DFT results

Task: estimate the GGA-PBEsol result for tetragonal elemental tin in P4/nmm, tetragonal (+1% [001] uniaxial strain).
Answer: density of electronic states g(E) within roughly 0.4 eV on either side of the Fermi level 0.514 states/eV per atom, ω_max(Γ) of the simulation cell 108.5 1/cm, strain energy E_s 17.26 meV atom⁻¹ and tension-positive uniaxial stress -3.521 GPa

Q: What does GW (G0W0@PBE) give for rhombohedral MoSTe in R3m, rhombohedral?
A: The computed band gap is 0.6 eV.